Simulation summary

Within DFT-PBEsol, Ga on the Sn site (Ga_Sn) (site 1 of 3) in ordered Sn0.1875Ge0.8125 in Cm (on 1 of 6 sublattice sites) is found to have a substitution energy of -0.13 eV.
Within DFT (LDA), Ca substituting for Ti in ZrTiTe4 in P2/m (1 in 4) is found to have a substitution energy of -0.22 eV.
Within DFT-r2SCAN, Br on the S site (Br_S) (site 1 of 4) in Cd5ZnS4Se2 in P1 (on 1 of 8 sublattice sites) is found to have a substitution energy of 1.13 eV.
Cd on the Zn site (Cd_Zn) (next to 2 Ni and 7 Zn) in NiZn6 in Cmcm (on 1 of 24 sublattice sites) was studied in DFT-r2SCAN, where its substitution energy equals 0.19 eV.
A Rb substitutional on K in orthorhombic perovskite KNbO₃ (substituted fraction x = 1/6) was studied in MACE-MPA-0 (machine-learned potential), where its substitution energy equals 0.42 eV.
P on the S site (P_S) (next to 2 Hf and 1 Sb) in a sheet of HfSbS4 (on 1 of 24 sublattice sites) was studied in r2SCAN+SOC (remark: doubtful: it includes the strain energy of another functional's geometry), where its substitution energy equals 2.22 eV.
Pd on the Mo site (Pd_Mo) in 2H-MoSe2 (on 1 of 8 sublattice sites) was studied in r2SCAN+D3(BJ), where its substitution energy equals 3.72 eV.
I on the Te site (I_Te) in Cu2HgGeSe2Te2 in C2 (on 1 of 8 sublattice sites) was studied in DFT-PBEsol, where its substitution energy equals 0.21 eV.